{"formula": "amorphous SiO₂ surface bearing 4.1 OH groups per nm²", "case": "reaction O-H* + MoCl5 → O-MoCl4* + HCl at a full inhibitor layer of (dimethylamino)dimethyl(3,3,3-trifluoropropyl)silane (bound by SiMe2(C2H4CF3)(NMe2) + H* → SiC5H10F3* + C2H7N; 2.1 per nm²), 1.45 nm² cell, gas at 10 Pa", "xc": "transition-state theory on rev-vdW-DF2//r2SCAN+rVV10", "remark": "not checked against measurements; an unconfirmed saddle; one patch of a glass that a learned potential made; the slab has a lower form; with estimated vibrations", "kB T² d ln k/dT for the reaction from the adsorbed state at 400 °C [eV]": 1.12, "base-10 logarithm of the unimolecular rate constant from the adsorbed state in s⁻¹ at 400 °C": 3.8, "log10 of the backward rate constant (s⁻¹) at 400 °C": 11.2, "log10 of the reaction probability at 400 °C": -10.1}
{"formula": "amorphous Si₃N₄ film surface with NH₂ and NH site densities of 4.3 and 4.3 nm⁻², respectively", "case": "reaction N-H* + MoCp2H2 → N-MoH(C5H5)2* + H2 (MoCp2H2 = bis(cyclopentadienyl)dihydridomolybdenum) at a full inhibitor layer of acetic acid (bound by AcOH + NH2* → C2H3O2* + NH3; 4.3 per nm²), 1.16 nm² cell, gas at 10 Pa", "xc": "transition-state theory on optB88-vdW//r2SCAN+rVV10", "remark": "not checked against measurements; a spectator ligand has slipped on or left its metal; an unconfirmed saddle; its edge-sharing tetrahedra may be unusually reactive; one patch of a glass that a learned potential made; the slab has a lower form; with estimated vibrations", "kB T² d ln k/dT for the reaction from the adsorbed state at 250 °C [eV]": 3.01, "base-10 logarithm of the unimolecular rate constant from the adsorbed state in s⁻¹ at 250 °C": -17.5, "log10 of the backward rate constant (s⁻¹) at 250 °C": 0.7, "log10 of the reaction probability at 250 °C": -25.7}
{"formula": "bare Ru(10-10)", "case": "reaction Ru(EtCp)2 → C14H17Ru* + H* (by C-H scission; Ru(EtCp)2 = bis(ethylcyclopentadienyl)ruthenium), 0.92 nm² cell, gas at 10 Pa", "xc": "transition-state theory on optB88-vdW//r2SCAN+rVV10", "remark": "r2SCAN+rVV10 missed its lab check on sticking probabilities; crowded by its periodic images; its electronic state is in doubt; r2SCAN+rVV10's magnetism here may be an artefact; the adsorbed molecule has a nearly broken bond", "kB T² d ln k/dT for the reaction from the adsorbed state at 250 °C [eV]": 0.22, "base-10 logarithm of the unimolecular rate constant from the adsorbed state in s⁻¹ at 250 °C": 11.1}
{"formula": "bare C54-TiSi2(001)", "case": "reaction C2H5O* + H2 → EtOH + H* at a full inhibitor layer of ethanol (bound by EtOH → C2H5O* + H*; 5.1 per nm²), 1.57 nm² cell, gas at 10 Pa", "xc": "transition-state theory on optB88-vdW//r2SCAN+rVV10", "remark": "r2SCAN+rVV10 missed its lab check on layers' densities and losses; the reference surface relaxed to a lower form; the slab has a lower form; the surface rearranged as it relaxed", "kB T² d ln k/dT for the reaction from the adsorbed state at 250 °C [eV]": 0.89, "base-10 logarithm of the unimolecular rate constant from the adsorbed state in s⁻¹ at 250 °C": -0.1, "log10 of the reaction probability at 250 °C": -14.8}
{"formula": "Cu (111), bare", "case": "reaction Ru(PhEt)(Et-chd) → Ru(Et-chd)* + PhEt* (Ru(PhEt)(Et-chd) = (1-ethyl-1,4-cyclohexadiene)(ethylbenzene)ruthenium) at a full inhibitor layer of butanethiol (bound by BuSH → C4H9S* + ½ H2; 6.1 per nm²), 1.48 nm² cell, gas at 10 Pa", "xc": "transition-state theory on optB88-vdW//r2SCAN+rVV10", "remark": "not checked against measurements; a surface atom is drawn up, over an unknown barrier; from a constrained structure, not a true saddle; its electronic state is in doubt; the top may be a constrained point on the way into the layer; with estimated vibrations", "kB T² d ln k/dT for the reaction from the adsorbed state at 250 °C [eV]": 3.48, "base-10 logarithm of the unimolecular rate constant from the adsorbed state in s⁻¹ at 250 °C": -17.7, "log10 of the reaction probability at 250 °C": -29.6}
{"formula": "distorted cubic TaN(100), bare", "case": "reaction Hf(NMe2)4 → C8H23HfN4* + H* (by C-H scission, on the surface's metal atoms; Hf(NMe2)4 = tetrakis(dimethylamido)hafnium) at a full inhibitor layer of bis(dimethylamino)dimethylsilane (bound by SiMe2(NMe2)2 → SiC4H12N* + C2H6N*; 1.3 per nm²), less one molecule per cell,, 1.54 nm² cell, gas at 10 Pa", "xc": "transition-state theory on optB88-vdW//r2SCAN+rVV10", "remark": "not checked against measurements; its electronic state is in doubt; the ideal slab's distortion is peculiar to this cell; with estimated vibrations", "kB T² d ln k/dT for the reaction from the adsorbed state at 250 °C [eV]": 0.28, "base-10 logarithm of the unimolecular rate constant from the adsorbed state in s⁻¹ at 250 °C": 10.4, "log10 of the backward rate constant (s⁻¹) at 250 °C": 6.2, "log10 of the reaction probability at 250 °C": 0.0}
{"formula": "TiN (100), bare", "case": "reaction [C6H6N]* + Ru(acac)2(CO)2 → [C6H6N]Ru(acac)2(CO)* + CO (Ru(acac)2(CO)2 = bis(acetylacetonato)dicarbonylruthenium) at a full inhibitor layer of aniline (bound by aniline → C6H6N* + ½ H2; 4.5 per nm²), less one molecule per cell,, 1.78 nm² cell, gas at 10 Pa", "xc": "transition-state theory on rev-vdW-DF2//r2SCAN+rVV10", "remark": "not checked against measurements; with estimated vibrations", "kB T² d ln k/dT for the reaction from the adsorbed state at 250 °C [eV]": 2.75, "base-10 logarithm of the unimolecular rate constant from the adsorbed state in s⁻¹ at 250 °C": -16.8, "log10 of the backward rate constant (s⁻¹) at 250 °C": 6.9, "log10 of the reaction probability at 250 °C": -30.4}
{"formula": "Co (0001), bare", "case": "reaction C5H14NSi* + H2O → SiMe3(NMe2) + OH* at a full inhibitor layer of (dimethylamino)trimethylsilane (bound by SiMe3(NMe2) → SiC5H14N* + ½ H2; 2.0 per nm²), 1.47 nm² cell, gas at 10 Pa", "xc": "transition-state theory on r2SCAN+rVV10", "remark": "this method missed its lab check on layers' densities and losses", "kB T² d ln k/dT for the reaction from the adsorbed state at 250 °C [eV]": 0.70, "log10 A (s⁻¹), reaction from the adsorbed state, 250 °C": 11.8, "base-10 logarithm of the unimolecular rate constant from the adsorbed state in s⁻¹ at 250 °C": 5.1, "log10 of the backward rate constant (s⁻¹) at 250 °C": 0.5, "Ea for desorption of the gaseous product (Arrhenius, 250 °C) [eV]": 0.76, "log10 of the pre-exponential factor for product desorption in s⁻¹ at 250 °C": 17.4}
{"formula": "W (110), bare", "case": "reaction SiH2(NEt2)2 → SiH2(NEt2)* + NEt2* (SiH2(NEt2)2 = bis(diethylamino)silane) at a full inhibitor layer of butanethiol (bound by BuSH → C4H9S* + ½ H2; 6.1 per nm²), 1.48 nm² cell, gas at 10 Pa", "xc": "transition-state theory on optB88-vdW//r2SCAN+rVV10", "remark": "not checked against measurements; from a constrained structure, not a true saddle; the inhibitors move aside, over an unknown barrier; with estimated vibrations", "kB T² d ln k/dT for the reaction from the adsorbed state at 250 °C [eV]": 9.42, "base-10 logarithm of the unimolecular rate constant from the adsorbed state in s⁻¹ at 250 °C": -78.5, "log10 of the reaction probability at 250 °C": -92.1}
{"formula": "Ge(100)-(2×1), with one H on each dimer atom", "case": "reaction Ge-H* + Si2H6 → Ge-SiH2(SiH3)* + H2, 1.28 nm² cell, gas at 10 Pa", "xc": "transition-state theory on r2SCAN+rVV10", "remark": "this method missed its lab check on sticking probabilities; other bonds change too", "kB T² d ln k/dT for the reaction from the adsorbed state at 250 °C [eV]": 1.82, "log10 A (s⁻¹), reaction from the adsorbed state, 250 °C": 13.2, "base-10 logarithm of the unimolecular rate constant from the adsorbed state in s⁻¹ at 250 °C": -4.4, "log10 of the backward rate constant (s⁻¹) at 250 °C": -8.0, "log10 of the reaction probability at 250 °C": -17.3}
{"formula": "chlorinated monoclinic HfO2(-111), with 2.3 terminal Cl and 6.9 bridging Cl per nm²", "case": "reaction Cl* + RuO4 → RuO4Cl* (bound by one of its O in the place of that Cl), 1.31 nm² cell, gas at 10 Pa", "xc": "transition-state theory on HSE06-D3(BJ)//r2SCAN+rVV10", "remark": "r2SCAN+rVV10 missed its lab check on sticking probabilities; includes the strain of a crowded layer", "kB T² d ln k/dT for the reaction from the adsorbed state at 250 °C [eV]": 1.28, "base-10 logarithm of the unimolecular rate constant from the adsorbed state in s⁻¹ at 250 °C": -1.4, "log10 of the backward rate constant (s⁻¹) at 250 °C": 10.3, "log10 of the forward turnover frequency in s⁻¹ at 250 °C, neglecting the reverse reaction": -8.7}
{"formula": "amorphous Al₂O₃ surface bearing 7.2 OH groups per nm²", "case": "reaction O-H* + Hf(OiPr)4 → O-Hf(OiPr)3* + iPrOH (Hf(OiPr)4 = tetraisopropoxohafnium), 2.22 nm² cell, gas at 10 Pa", "xc": "transition-state theory on r2SCAN+rVV10", "remark": "this method missed its lab check on sticking probabilities; a lower path may exist; includes a surface proton's move; one patch of a glass that a learned potential made; the slab has a lower form", "kB T² d ln k/dT for the reaction from the adsorbed state at 250 °C [eV]": 0.33, "log10 A (s⁻¹), reaction from the adsorbed state, 250 °C": 12.5, "base-10 logarithm of the unimolecular rate constant from the adsorbed state in s⁻¹ at 250 °C": 9.4}
{"formula": "Mo (110), bare", "case": "reaction Ta(NtBu)(NMe2)3 → C10H26N4Ta* + H* (by C-H scission; Ta(NtBu)(NMe2)3 = (tert-butylimido)tris(dimethylamido)tantalum) at a full inhibitor layer of butanethiol (bound by BuSH → C4H9S* + ½ H2; 5.9 per nm²), less one molecule per cell,, 1.54 nm² cell, gas at 10 Pa", "xc": "transition-state theory on optB88-vdW//r2SCAN+rVV10", "remark": "not checked against measurements; from a constrained structure, not a true saddle; its electronic state is in doubt; with estimated vibrations", "kB T² d ln k/dT for the reaction from the adsorbed state at 250 °C [eV]": 3.67, "base-10 logarithm of the unimolecular rate constant from the adsorbed state in s⁻¹ at 250 °C": -25.7}
{"formula": "Si(100)-(2×1), with one NH2 and one H on each dimer, and every NH2 on the same side of the row", "case": "reaction Ru(dmbd)(CO)3 → Ru(dmbd)(CO)2* + CO (Ru(dmbd)(CO)3 = tricarbonyl(2,3-dimethylbutadiene)ruthenium), 1.18 nm² cell, gas at 10 Pa", "xc": "transition-state theory on HSE06-D3(BJ)//r2SCAN+rVV10", "remark": "r2SCAN+rVV10 missed its lab check on sticking probabilities", "kB T² d ln k/dT for the reaction from the adsorbed state at 250 °C [eV]": 1.66, "base-10 logarithm of the unimolecular rate constant from the adsorbed state in s⁻¹ at 250 °C": -2.9, "log10 of the backward rate constant (s⁻¹) at 250 °C": 7.5, "log10 of the reaction probability at 250 °C": -15.2}
{"formula": "hydroxylated monoclinic ZrO2(-111), with 4.5 bridging OH per nm², carrying the product of Ru(chd)(CO)3 → Ru(chd)(CO)2* + CO", "case": "reaction Ru(chd)(CO)2* + H2 → Ru(chd)(CO)2(H2) (which leaves the surface), 1.33 nm² cell, gas at 10 Pa", "xc": "transition-state theory on HSE06-D3(BJ)//r2SCAN+rVV10", "remark": "not checked against measurements", "kB T² d ln k/dT for the reaction from the adsorbed state at 250 °C [eV]": 0.81, "base-10 logarithm of the unimolecular rate constant from the adsorbed state in s⁻¹ at 250 °C": 4.6, "log10 of the backward rate constant (s⁻¹) at 250 °C": 9.0, "Ea for desorption of the gaseous product (Arrhenius, 250 °C) [eV]": 0.69, "log10 k in s⁻¹ for the product desorption step at 250 °C": 11.0, "log10 of the reaction probability at 250 °C": -8.1}
{"formula": "native oxide of molybdenum, modeled as amorphous MoO₃ with 4.1 OH per nm²", "case": "reaction [C2H5O]* + HfCl4 → Cl* + [C2H5O]HfCl3 at a full inhibitor layer of ethanol (bound by EtOH + OH* → C2H5O* + H2O; 3.4 per nm²), 1.46 nm² cell, gas at 10 Pa", "xc": "transition-state theory on ωB97M-V//r2SCAN+rVV10", "remark": "not checked against measurements; from a constrained structure, not a true saddle; its electronic state is in doubt; one patch of a glass that a learned potential made; with estimated vibrations", "kB T² d ln k/dT for the reaction from the adsorbed state at 250 °C [eV]": 0.92, "base-10 logarithm of the unimolecular rate constant from the adsorbed state in s⁻¹ at 250 °C": 4.2}
{"formula": "OH-terminated hexagonal La₂O₃(0001) at a coverage of 10.0 OH nm⁻²", "case": "reaction [C6H6N]* + Ru(EtCp)2 → EtCp* + [C6H6N]Ru(EtCp) (Ru(EtCp)2 = bis(ethylcyclopentadienyl)ruthenium) at a full inhibitor layer of aniline (bound by aniline + OH* → C6H6N* + H2O; 3.3 per nm²), 1.20 nm² cell, gas at 10 Pa", "xc": "transition-state theory on optB88-vdW//r2SCAN+rVV10", "remark": "not checked against measurements; from a constrained structure, not a true saddle; the slab has a lower form; the surface has many forms, and lower ones may exist; with estimated vibrations", "kB T² d ln k/dT for the reaction from the adsorbed state at 250 °C [eV]": 5.45, "base-10 logarithm of the unimolecular rate constant from the adsorbed state in s⁻¹ at 250 °C": -39.7, "log10 of the reaction probability at 250 °C": -49.4}
{"formula": "wurtzite-type CoO(0001) surface with a bridging OH coverage of 5.7 nm⁻² (model of the native oxide of Co)", "case": "reaction Ru(tmm)(CO)3 → Ru(tmm)(CO)2* + CO (Ru(tmm)(CO)3 = tricarbonyl(trimethylenemethane)ruthenium) at a full inhibitor layer of butylphosphonic acid (bound by BuPO3H2 → PC4H10O3* + H*; 2.8 per nm²), less one molecule per cell,, 1.40 nm² cell, gas at 10 Pa", "xc": "transition-state theory on r2SCAN+rVV10", "remark": "not checked against measurements; an unconfirmed saddle; with estimated vibrations", "kB T² d ln k/dT for the reaction from the adsorbed state at 250 °C [eV]": 1.72, "log10 A (s⁻¹), reaction from the adsorbed state, 250 °C": 13.3, "base-10 logarithm of the unimolecular rate constant from the adsorbed state in s⁻¹ at 250 °C": -3.3, "log10 of the reaction probability at 250 °C": -12.6}
{"formula": "adsorbate-free (010) face of NiSi (Miller indices referred to the Pnma cell with b shortest)", "case": "reaction HfCp(NMe2)3 → C11H22HfN3* + H* (by C-H scission; HfCp(NMe2)3 = (cyclopentadienyl)tris(dimethylamido)hafnium), 1.13 nm² cell, gas at 10 Pa", "xc": "transition-state theory on r2SCAN+rVV10", "remark": "this method missed its lab check on sticking probabilities; crowded by its periodic images; the slab has a lower form", "kB T² d ln k/dT for the reaction from the adsorbed state at 250 °C [eV]": 1.08, "log10 A (s⁻¹), reaction from the adsorbed state, 250 °C": 11.0, "base-10 logarithm of the unimolecular rate constant from the adsorbed state in s⁻¹ at 250 °C": 0.6, "log10 of the backward rate constant (s⁻¹) at 250 °C": 8.2, "log10 of the reaction probability at 250 °C": -0.4}